DFT results

compound & space group & system & measured & theory & remark & mean electron effective mass [m_e] \\
\hline
rock-salt CsH & Fm-3m & - & - & LDA & - & 0.41 \\
Zn$_{2}$Ca$_{3}$SrN$_{4}$ & #38 & - & - & optB88-vdW & - & 1.28 \\
cubic perovskite CsHgF3 & Pm-3m & - & - & optB88-vdW & - & 0.33 \\
SnGeSi$_{4}$ & #119 & - & - & TASK & - & 0.25 \\
α-quartz silicon dioxide & - & - & SiO2 (amorphous): electron mass = 0.5 m_e (film, tunnelling effective mass, thermally grown thin oxide, Fowler-Nordheim tunnelling) & LDA & - & 0.49 \\
Al2GaN3 & I4/mmm & on the lattice of Sc2GaN3 & - & PBEsol & doubtful & 0.35 \\
zircon-type LuPO4 & I41/amd & - & - & WC & - & 0.46 \\
Ge$_{2}$STe & #160 & +1% equibiaxial strain in (0001), other strain components zero & - & rev-vdW-DF2 & - & 0.33 \\
zincblende indium(III) phosphide & - & - & electron mass = 0.077 m_e (conductivity) & r2SCAN & - & 0.07 \\
NaCl-type cesium fluoride & - & - & - & TASK & - & 0.59 \\
Li2CN2 & I4/mmm & +3% biaxial strain in the (001) plane, other dimensions held & - & LDA & - & 0.73 \\
vacancy-ordered double perovskite cesium tin(IV) chloride & #225 & at 3 GPa & - & LDA & - & 0.37 \\
ceria (cerium dioxide) & #225 & +2.25% equibiaxial strain in (001), other strain components zero & - & PBEsol & doubtful & 3.43 \\
Ba$_{2}$NCl & #166 & - & - & r2SCAN & - & 0.57 \\
w-aluminum nitride & - & at 1.5 GPa & - & PBEsol & - & 0.30 \\
loellingite iron diarsenide & - & - & - & LDA & doubtful: the gap is so narrow that the bands may be inverted & 1.46 \\